Simulation summary

| Formula | Symmetry | Method | Remark | Result |
|---|---|---|---|---|
| TlPbSeCl | R3m | r2SCAN+rVV10 | - | hole mass (in the ab plane) 0.47 m_e; hole mass (along c) 0.30 m_e |
| Ag2ICl6 | C2/c, monoclinic | r2SCAN+rVV10 | - | mean Bader basin volume (Ag) 17.9 Å³; mean Bader basin volume (I) 30.7 Å³; mean Bader basin volume (Cl) 29.0 Å³ |
| AgGa(IO3)4 | P-1, triclinic | r2SCAN+rVV10 | - | elastic constant (C45) 3.9 GPa; elastic constant (C46) 1.5 GPa; elastic constant (C56) -7.7 GPa |
| La8Co3Ru | Cm, monoclinic | r²SCAN | metallic, and in good metals electrons carry most of the heat | bulk over shear modulus 2.05; longitudinal sound speed 2.93 km/s; transverse sound speed 1.59 km/s; mean sound speed 1.78 km/s; Debye temperature 165 K; minimum lattice thermal conductivity 0.33 W/(m K) |
| Ba2Zn4Ga3Al | P-4m2, tetragonal | r²SCAN | - | electrons per atom (filled shells, Ba 5p) 6.0; band centre from the Fermi level (filled shells, Ba 5p) -13.26 eV; electrons per atom (filled shells, Zn 3d) 10; band centre from the Fermi level (filled shells, Zn 3d) -7.29 eV; electrons per atom (filled shells, Ga 4s) 1.6; band centre from the Fermi level (filled shells, Ga 4s) -5.98 eV |
| HfPdPt | I4mm | r²SCAN | - | mean interband ε2 from 800 to 2500 nm 25 |
| BaMgTiF7 | P2_1/c, monoclinic | r2SCAN+U | - | electron density of states mass 17 m_e; effective density of conduction states at 300 K 1.8e+21 per cm³; distance to the next conduction band of its spin 0.00 eV; distance to the conduction bottom of the other spin 0.65 eV; hole density of states mass 18 m_e; effective density of valence states at 300 K 1.9e+21 per cm³ |
| SrPtSnGe2 | I4mm, tetragonal | HSE | - | calculated band gap 0.0 eV |